Simulation summary

1. Fe4CoPd2Cu (space group P4/mmm): PBEsol density of states within about 0.4 eV of the Fermi level 0.933 states/eV per atom, spin polarisation near the Fermi level -48.20 %, largest spin moment on one atom 2.704 μB
2. VS2 (space group Cmce), sheet, 2 layers: rev-vdW-DF2 mean distance to the nearest neighbour 2.349 Å, height between the outermost atoms 8.956 Å, mean spacing of the layers 5.977 Å
3. (100)-oriented V4Pd surface (space group Fmmm), 9.2 Å film: WC density of states within about 0.2 eV of the Fermi level 1.254 states/eV per atom
4. Hf4MnRh3 (space group P4/mmm), cobalt substitutional on rhodium (Co_Rh) (next to 8 Hf and 6 Rh), 1 in 12: PBEsol (remark: doubtful) net spin moment of the cell 0.879 μB